Calculated properties

TiMo$_{3}$Te$_{8}$ (P$\bar{6}$m2), neutral vacant Mo site (site 2 of 2), 36-atom supercell
functional: r²SCAN+rVV10
average outward displacement of the defect's nearest neighbors: -0.019 Å
maximum host-atom displacement: 0.041 Å

LiZn2GaO4 (I-42m), neutral Zn vacancy, 32-atom cell
functional: DFT (r2SCAN)
average outward displacement of the defect's nearest neighbors: 0.247 Å
maximum host-atom displacement: 0.256 Å

RhCuAl$_{2}$ (Fm$\bar{3}$m), neutral Cu on the Al site, 32-atom supercell
functional: DFT (r2SCAN)
average outward displacement of the defect's nearest neighbors: 0.011 Å
maximum host-atom displacement: 0.038 Å

Ir2RhCo4Ni (P4/mmm), neutral Ir vacancy (next to 8 Co and 4 Ni), 32-atom cell
functional: DFT (r2SCAN)
average outward displacement of the defect's nearest neighbors: -0.043 Å
maximum host-atom displacement: 0.069 Å

ZrNb2N3 (P-6m2), neutral N vacancy (site 2 of 3), 48-atom cell
functional: DFT (r2SCAN)
average outward displacement of the defect's nearest neighbors: -0.003 Å
maximum host-atom displacement: 0.060 Å

ordered Cu$_{3}$In$_{0.5}$Ga$_{0.5}$ (P$\bar{6}$m2), neutral In on the Cu site (site 1 of 2), 24-atom supercell
functional: DFT (r2SCAN)
average outward displacement of the defect's nearest neighbors: 0.080 Å
maximum host-atom displacement: 0.133 Å

In$_{8}$P$_{6}$AsSb (Amm2), neutral Sb on the In site (next to 1 As, 2 P and 1 Sb), 32-atom supercell
functional: DFT (r2SCAN)
average outward displacement of the defect's nearest neighbors: 0.084 Å
maximum host-atom displacement: 0.275 Å

TaPt$_{9}$Cu$_{2}$ (P4/mmm), neutral Ta on the Cu site, 24-atom supercell
functional: DFT (r2SCAN)
average outward displacement of the defect's nearest neighbors: 0.004 Å
maximum host-atom displacement: 0.093 Å

tavorite-type LiCoSO$_{4}$F, neutral vacant F site, 32-atom supercell
functional: DFT (r2SCAN)
average outward displacement of the defect's nearest neighbors: 0.213 Å
maximum host-atom displacement: 0.470 Å

CaLa$_{3}$Se$_{4}$ (Pm$\bar{3}$m), neutral vacant Se site (next to 6 La), 32-atom supercell
functional: DFT (r2SCAN)
average outward displacement of the defect's nearest neighbors: 0.042 Å
maximum host-atom displacement: 0.042 Å

CsAlH$_{2}$ (Cmcm), neutral vacant H site, 64-atom supercell
functional: DFT (r2SCAN)
average outward displacement of the defect's nearest neighbors: 0.080 Å
maximum host-atom displacement: 0.223 Å

Zr$_{6}$NO (P$\bar{3}$1c), neutral vacant N site, 32-atom supercell
functional: DFT (r2SCAN)
average outward displacement of the defect's nearest neighbors: 0.039 Å
maximum host-atom displacement: 0.066 Å

ordered InAs$_{0.25}$Sb$_{0.75}$ (Pm), neutral vacant Sb site (site 1 of 3), 32-atom supercell
functional: DFT (r2SCAN)
average outward displacement of the defect's nearest neighbors: -0.277 Å
maximum host-atom displacement: 0.983 Å

AgSnBi (R$\bar{3}$m), neutral Ag on the Sn site, 24-atom supercell
functional: DFT (r2SCAN)
average outward displacement of the defect's nearest neighbors: -0.095 Å
maximum host-atom displacement: 0.170 Å

TiSn3S6Se2 (C2), neutral Sn-on-Se antisite, 24-atom cell
functional: DFT (r2SCAN)
average outward displacement of the defect's nearest neighbors: 0.165 Å
maximum host-atom displacement: 0.491 Å

Pt$_{5}$Cu$_{3}$ (R$\bar{3}$m), neutral vacant Cu site, 32-atom supercell
functional: DFT (r2SCAN)
average outward displacement of the defect's nearest neighbors: -0.020 Å
maximum host-atom displacement: 0.026 Å

Ca2Pd4Ge3Si (P-4m2), neutral Ge-on-Ca antisite, 30-atom cell
functional: DFT (r2SCAN)
average outward displacement of the defect's nearest neighbors: 0.006 Å
maximum host-atom displacement: 0.114 Å

ordered Sb$_{2}$Se$_{0.5}$Te$_{2.5}$ (Cm), neutral vacant Te site (site 1 of 5), 30-atom supercell
functional: HSE06+D3
average outward displacement of the defect's nearest neighbors: -0.132 Å
maximum host-atom displacement: 0.420 Å

LiTaCoAl (F-43m), neutral Al-on-Ta antisite, 32-atom cell
functional: DFT (r2SCAN)
average outward displacement of the defect's nearest neighbors: -0.020 Å
maximum host-atom displacement: 0.101 Å

Fe4NiGa2 (R-3m), neutral Ni-on-Fe antisite (next to 7 Fe, 4 Ga and 3 Ni), 28-atom cell
functional: DFT (r2SCAN)
average outward displacement of the defect's nearest neighbors: -0.002 Å
maximum host-atom displacement: 0.059 Å

ZnAl$_{4}$GeN$_{6}$ (Cm), neutral vacant N site (site 3 of 4), 36-atom supercell
functional: DFT (r2SCAN)
average outward displacement of the defect's nearest neighbors: -0.032 Å
maximum host-atom displacement: 0.077 Å

Ga3Al2N4P (Cm), neutral Al-on-Ga antisite (site 1 of 3), 30-atom cell
functional: hybrid DFT (HSE06)
average outward displacement of the defect's nearest neighbors: -0.050 Å
maximum host-atom displacement: 0.052 Å

Zr$_{4}$TaN$_{4}$ (I4/m), neutral vacant Ta site, 36-atom supercell
functional: DFT (r2SCAN)
average outward displacement of the defect's nearest neighbors: 0.098 Å
maximum host-atom displacement: 0.098 Å

SnPt$_{2}$S$_{4}$Se$_{2}$ (P3m1), neutral vacant S site (site 2 of 4), 36-atom supercell
functional: HSE06+D3
average outward displacement of the defect's nearest neighbors: 0.060 Å
maximum host-atom displacement: 0.098 Å